First-principles data

α-cristobalite SiO2(101) with a single-silanol density of 4.9 nm⁻², reaction O-Y(MeCp)2* + H2O → O-Y(MeCp)(OH)* + MeCpH (co-reactant's ligand exchange; following O-H* + Y(MeCp)3 → O-Y(MeCp)2* + MeCpH; the grafted Y is bonded to one O and one OH of the surface), 1.63 nm² cell | HSE06-D3(BJ)//r2SCAN+rVV10 | computed thin-slab Eg including surface states prior to reaction: 4.50 eV | vacuum-aligned highest occupied eigenvalue of the initial slab: -5.79 eV | lowest unoccupied orbital energy of the unreacted slab on the vacuum scale: -1.29 eV | computed thin-slab band gap including surface states at the transition state: 4.30 eV | computed electronic gap of the thin slab model with its surface states following the reaction and release of any volatile product: 4.89 eV | energy of the slab's highest occupied state with respect to vacuum after reaction and desorption of any gaseous byproduct: -6.46 eV